Crystal & Symmetry & Case & Theory & Remark & Result \\
\hline
4.9 nm⁻² single-silanol α-cristobalite SiO$_{2}$(101) modified by 3.7 nm⁻² HCl & - & recoil ejection of H from the surface, kick along the outward normal to the H atom and not to its ligands, which has 1 H-Cl bond to the surface or its ligands and lies 0.40 Å below the highest atom, 1.63 nm² cell at 0 K & HSE06 on r²SCAN geometries & not checked against measurements & energy to remove a neutral H atom to infinity without relaxation 4.49 eV \\
hafnium oxide & No. 29 & Sc incorporated on the Hf sublattice neighboring a vacant O site, charge +2, spin 1/2, on the O site with 3 Hf at a mean 2.10 Å, about C1 symmetry, nucleus: O with 2 Hf at 2.15 to 2.24 Å and 1 Sc at 2.26 Å, with the most spin & r²SCAN on HSE06 geometries & the electron may be partly the host's own; in a test radical the isotropic part was over 25% off the all-electron value & ¹⁷O Fermi contact term -88.0 MHz; ¹⁷O dipolar hyperfine coupling T (A∥ = a$_{iso}$ + 2T) -108 MHz \\